DFT results

Q: What does optB88-vdW give for a (001) slab of In2PdSc (about 11 Å thick (on the ordered crystal's own axes))?
A: The calculated band-gap energy is 0.00 eV.

Task: estimate the BEEF-vdW result for a P atom occupying a C lattice site (P(C)) (next to 6 Ti) in rhombohedral NbTi3C2N2 (space group R3m, No. 160) (1 in 8) (remark: doubtful: it includes the strain energy of another functional's geometry).
Answer: substitutional energy 1.31 eV

Q: What does DFT-PBEsol give for a Rh atom occupying a W lattice site (Rh(W)) in cubic Al12W (space group Im-3, No. 204) (1 in 4) (remark: doubtful)?
A: The substitutional energy is -1.64 eV.

Q: What does DFT-PBEsol give for an Al atom occupying a Sn lattice site (Al(Sn)) (9-fold site) in monoclinic Sn2NiCa2 (space group C2/m, No. 12) (1 in 12)?
A: The average DOS within approximately ±0.4 eV of the Fermi level is 0.574 states/eV per atom.

Q: What does DFT-PBEsol give for monoclinic Mo2V6Nb (space group C2/m, No. 12)?
A: The lowest zone-centre optic mode frequency (negative when imaginary) is 86.88 cm^-1.

Task: estimate the MACE-MPA-0 (machine-learned potential) result for hexagonal Ti3Zr3SiAs2 (space group P-62m, No. 189).
Answer: volume per atom 17.5 Å³ per atom

Task: estimate the DFT-PBEsol result for a (110) slab of MoNb4Ta4 (about 14 Å thick (on the ordered crystal's own axes), with V for the outermost Nb).
Answer: average DOS within approximately ±0.2 eV of the Fermi level 1.427 states/eV per atom

Task: estimate the PET-OMAD-S (machine-learned potential) result for Zr2N2Te (space group P63/mmc).
Answer: bulk modulus K 137 GPa

Q: What does r2SCAN+D3(BJ) give for monoclinic MoW3S7Se (space group Pm, No. 6)?
A: The a is 6.501 Å, the cell length b is 3.186 Å, the cell length c is 11.04 Å, the mass density is 7.197 g/cm^3, the average nearest-neighbour interatomic distance is 2.412 Å and the lattice angle β of the conventional cell is 106.3 °.

Task: estimate the DFT-r2SCAN result for the monoclinic Sn3Pd2Ca3 (010) surface (space group C2/m, No. 12) (11.5 Å film).
Answer: work function 4.03 eV

Q: What does GW (G0W0 from r2SCAN) give for tetragonal AuCl (space group I4_1/amd, No. 141)?
A: The calculated largest spacing between adjacent energy levels near the Fermi level is 3.510 eV and the calculated E_LUMO − E_HOMO is 3.510 eV.

Task: estimate the DFT-r2SCAN result for the (100) surface of Rh7Al3 (space group C2/m) (12.8 Å film).
Answer: work function 4.71 eV

Q: What does DFT (LDA) give for KNaAuAsO4 (space group I-4) (remark: doubtful: the cell and its end members may not have kept one structure)?
A: The mixing energy relative to KNa2AsO4 and KAu2AsO4 in the I-42m structure is 9.147 meV atom⁻¹.

Task: estimate the DFT-HSE06 result for the tetragonal GaMoTa2 (110) surface (space group P4/mmm, No. 123) (9.4 Å film).
Answer: calculated band-gap energy 0.00 eV

Task: estimate the DFT-HSE06 result for a neutral Mo vacancy in Nb3Mo (space group Fm-3m) (32-atom cell, Mo-rich) (remark: doubtful: it includes the strain energy of another functional's geometry).
Answer: formation energy E_f 3.67 eV

Q: What does DFT-PBEsol give for a (001) film of BaSr (about 10 Å thick, with La for the outermost Sr)?
A: The work function is 2.43 eV.

Task: estimate the DFT (LDA) result for the cubic CoMn2V (110) surface (space group Fm-3m, No. 225) (6.0 Å film) (remark: doubtful).
Answer: average DOS within approximately ±0.2 eV of the Fermi level 1.192 states/eV per atom, spin polarisation in the vicinity of the Fermi level -30.58 % and highest spin magnetic moment among all atomic sites 2.752 μB

Task: estimate the DFT-r2SCAN result for Re substituting for Fe in Heusler FeCo2Ge (space group Fm-3m) (1 in 8).
Answer: average DOS within approximately ±0.4 eV of the Fermi level 0.339 states/eV per atom, spin polarisation in the vicinity of the Fermi level -13.06 %, total spin magnetic moment of the cell 46.94 μB and highest spin magnetic moment among all atomic sites 3.112 μB

Q: What does DFT (LDA) give for tetragonal Pd2SrGe2 (space group I4/mmm, No. 139) (remark: doubtful: it includes the strain energy of another functional's geometry)?
A: The E_f is -0.74 eV/atom.

Task: estimate the DFT-r2SCAN result for the tetragonal Al2Co3W (110) surface (space group P4/mmm, No. 123) (7.7 Å film).
Answer: average DOS within approximately ±0.2 eV of the Fermi level 0.762 states/eV per atom

Task: estimate the DFT (LDA) result for monoclinic Bi3In3SeS7 (space group Cm, No. 8).
Answer: average DOS within approximately ±0.4 eV of the Fermi level 0.231 states/eV per atom

Q: What does RPA@r2SCAN give for Pt3RhAl4 (space group Im-3m)?
A: The E_f is -0.97 eV/atom.

Q: What does rev-vdW-DF2 give for a Fe atom occupying a Mn lattice site (Fe(Mn)) in rhombohedral MnCdBr4 (space group R-3m, No. 166) (1 in 4)?
A: The total spin magnetic moment of the cell is 19 μB and the highest spin magnetic moment among all atomic sites is 4.406 μB.

Task: estimate the DFT-r2SCAN result for a Cu atom occupying a Rh lattice site (Cu(Rh)) in tetragonal Ga2NiRhSr (space group I-4m2, No. 119) (1 in 5).
Answer: average DOS within approximately ±0.4 eV of the Fermi level 0.467 states/eV per atom

Q: What does r2SCAN+D3(BJ) give for a Ga atom occupying an Al lattice site (Ga(Al)) (site 4 of 4) in trigonal Al9CuMoW (space group P312, No. 149) (1 in 27)?
A: The substitutional energy is 0.31 eV.

Q: What does HISS give for the orthorhombic WP2 (100) surface (space group Cmc2_1, No. 36) (7.9 Å film)?
A: The work function is 4.87 eV.

Task: estimate the DFT (LDA) result for Pb substituting for Zr in c-Zr3N4 (space group I-43d) (1 in 12) (remark: doubtful: it includes the strain energy of another functional's geometry).
Answer: substitutional energy 7.82 eV

Q: What does DFT-PBEsol give for monoclinic Cu3CaSi2Ge2O12 (space group C2/m, No. 12) (remark: doubtful)?
A: The electron band mass is 6.39 m_0.

Q: What does TM give for Ag substituting for Pt (12-fold site) in Sc2Pt3CuSi4 (space group P-4m2) (1 in 12)?
A: The average DOS within approximately ±0.4 eV of the Fermi level is 0.429 states/eV per atom.

Q: What does DFT-HSE06 give for rhombohedral AuPt2Sr4 (space group R-3m, No. 166) (remark: doubtful: it includes the strain energy of another functional's geometry)?
A: The E_f is -0.70 eV/atom.

Q: What does BEEF-vdW give for neutral interstitial C (C(i)) in tetragonal SnTi8 (space group I4/mmm, No. 139) (27-atom cell)?
A: The average DOS within approximately ±0.4 eV of the Fermi level is 1.256 states/eV per atom.

Task: estimate the PET-OMat-S (machine-learned potential) result for orthorhombic AlAg2ZnBa4 (space group Pmm2, No. 25) (remark: doubtful: the cell and its end members may not have kept one structure).
Answer: mixing energy relative to Ba4Zn3Al and Ba4Ag3Al in the Pmm2 structure 2.715 meV atom⁻¹